First-principles data

Q: What does r²SCAN give for Sr3Pd2P3 in Cmcm?
A: The C$_{11}$ is 134 GPa, the C$_{12}$ is 40.4 GPa, the C$_{13}$ is 39.5 GPa, the C$_{22}$ is 114 GPa, the C$_{23}$ is 43.0 GPa and the C$_{33}$ is 118 GPa.

Task: estimate the r²SCAN result for B$_{2}$AsP in P-4m2.
Answer: C$_{11}$ 375 GPa, C$_{12}$ 20.6 GPa, C$_{13}$ 70.4 GPa, C$_{33}$ 323 GPa, C$_{44}$ 175 GPa and C$_{66}$ 126 GPa